Computed values

1. 1T''-niobium ditelluride, relaxed using the r2SCAN functional, b the shortest axis and a the longest: PBEsol + Boltzmann transport with a constant mean free path (remark: not checked against measurements; without dispersion, so weakly bound layers or chains may lie too far apart) transverse orbital magnetoresistance Δρ/ρ (averaged over three axes, with field times mean free path at 100 T nm) 3.6 %, transverse orbital magnetoresistance Δρ/ρ (averaged over three axes, with field times mean free path at 1000 T nm) 68 %, longitudinal orbital magnetoresistance Δρ/ρ (averaged over three axes, with field times mean free path at 100 T nm) 2.2 %, longitudinal orbital magnetoresistance Δρ/ρ (averaged over three axes, with field times mean free path at 1000 T nm) 36 %
2. C15 HfNi2, r2SCAN-optimized geometry: HSE06 + Boltzmann transport with a constant mean free path (remark: not checked against measurements) transverse orbital magnetoresistance Δρ/ρ (averaged over three axes, with field times mean free path at 100 T nm) 1.6 %, transverse orbital magnetoresistance Δρ/ρ (averaged over three axes, with field times mean free path at 1000 T nm) 57 %, longitudinal orbital magnetoresistance Δρ/ρ (averaged over three axes, with field times mean free path at 100 T nm) 0.45 %, longitudinal orbital magnetoresistance Δρ/ρ (averaged over three axes, with field times mean free path at 1000 T nm) 5.9 %
3. Y3Cu4Sn4 [Immm], r2SCAN structure, axes a < b < c: r2SCAN + Boltzmann transport with a constant mean free path (remark: not checked against measurements) transverse orbital magnetoresistance Δρ/ρ (averaged over three axes, with field times mean free path at 100 T nm) 1.7 %, transverse orbital magnetoresistance Δρ/ρ (averaged over three axes, with field times mean free path at 1000 T nm) 41 %, longitudinal orbital magnetoresistance Δρ/ρ (averaged over three axes, with field times mean free path at 100 T nm) 0.52 %, longitudinal orbital magnetoresistance Δρ/ρ (averaged over three axes, with field times mean free path at 1000 T nm) 10 %
4. Ni2Ga3 [P-3m1], r2SCAN structure: r2SCAN + Boltzmann transport with a constant mean free path (remark: not checked against measurements) transverse orbital magnetoresistance Δρ/ρ (averaged over three axes, with field times mean free path at 100 T nm) 0.78 %, transverse orbital magnetoresistance Δρ/ρ (averaged over three axes, with field times mean free path at 1000 T nm) 24 %, longitudinal orbital magnetoresistance Δρ/ρ (averaged over three axes, with field times mean free path at 100 T nm) 0.36 %, longitudinal orbital magnetoresistance Δρ/ρ (averaged over three axes, with field times mean free path at 1000 T nm) 7.4 %
5. B2 ScAg [Pm-3m, cubic], r2SCAN-optimized geometry: r2SCAN + SOC + Boltzmann transport with a constant mean free path (remark: not checked against measurements) transverse orbital magnetoresistance Δρ/ρ (averaged over three axes, with field times mean free path at 100 T nm) 0.86 %, transverse orbital magnetoresistance Δρ/ρ (averaged over three axes, with field times mean free path at 1000 T nm) 20 %, longitudinal orbital magnetoresistance Δρ/ρ (averaged over three axes, with field times mean free path at 100 T nm) 0.24 %, longitudinal orbital magnetoresistance Δρ/ρ (averaged over three axes, with field times mean free path at 1000 T nm) 5.4 %
6. LaRu2Al2B [P4/mmm], r2SCAN structure: r2SCAN + Boltzmann transport with a constant mean free path (remark: not checked against measurements) transverse orbital magnetoresistance Δρ/ρ (averaged over three axes, with field times mean free path at 100 T nm) 1.6 %, transverse orbital magnetoresistance Δρ/ρ (averaged over three axes, with field times mean free path at 1000 T nm) 58 %, longitudinal orbital magnetoresistance Δρ/ρ (averaged over three axes, with field times mean free path at 100 T nm) 0.49 %, longitudinal orbital magnetoresistance Δρ/ρ (averaged over three axes, with field times mean free path at 1000 T nm) 13 %
7. rhombohedral Ta6Zn7 [R-3m, rhombohedral], r2SCAN-optimized geometry: r2SCAN + Boltzmann transport with a constant mean free path (remark: not checked against measurements) transverse orbital magnetoresistance Δρ/ρ (averaged over three axes, with field times mean free path at 100 T nm) 4.0 %, transverse orbital magnetoresistance Δρ/ρ (averaged over three axes, with field times mean free path at 1000 T nm) 96 %, longitudinal orbital magnetoresistance Δρ/ρ (averaged over three axes, with field times mean free path at 100 T nm) 2.0 %, longitudinal orbital magnetoresistance Δρ/ρ (averaged over three axes, with field times mean free path at 1000 T nm) 31 %
8. tetragonal Ta2OsB2 [P4/mnc, tetragonal], r2SCAN-optimized geometry: PBEsol + Boltzmann transport with a constant mean free path (remark: not checked against measurements) transverse orbital magnetoresistance Δρ/ρ (averaged over three axes, with field times mean free path at 100 T nm) 4.2 %, transverse orbital magnetoresistance Δρ/ρ (averaged over three axes, with field times mean free path at 1000 T nm) 86 %, longitudinal orbital magnetoresistance Δρ/ρ (averaged over three axes, with field times mean free path at 100 T nm) 2.2 %, longitudinal orbital magnetoresistance Δρ/ρ (averaged over three axes, with field times mean free path at 1000 T nm) 33 %